crystal	space group	method	calculated energy band gap [eV]
Cd7S2Se2Te3	R3m	GGA-PBEsol	0.00